Si10TaV2W2 (C2, #5)
functional: r²SCAN
volume per atom: 13.2 A^3/atom

GeRu (P2_13, #198)
functional: HSE06+D3
volume per atom: 13.5 A^3/atom

In3IrSc4 (P4/mmm, #123)
functional: r2SCAN+rVV10
volume per atom: 20.7 A^3/atom

NaO7V3 (Pmmn, #59)
functional: r²SCAN
volume per atom: 12.5 A^3/atom